Crystal	Space group	Method	Remark	ω_max(Γ) [cm⁻¹]
TaNb3O8	Pmmm	MACE-MPA-0 (machine-learned potential)	without LO-TO splitting	608